According to RPBE//r2SCAN+rVV10, the reaction Co(N2H4)* + N2H4(g) → Co(N2H4)2* at a top Co atom (originally bonded to 5 Cl) on CoCl₂ surface with (10-14) orientation (1.49 nm² slab cell) (remark: not checked against measurements; its electronic state is in doubt) has a reaction energy of the ligand's uptake of -0.69 eV.